First-principles data

| formula | space group | method | nearest neighbours (Mg–Br) [Å] | nearest neighbours (Ag–Br) [Å] | nearest neighbours (K–Br) [Å] |
|---|---|---|---|---|---|
| AgBr$_5$K$_2$Mg | Cmc2$_1$ | r²SCAN+rVV10 | 2.57 | 2.62 | 3.18 |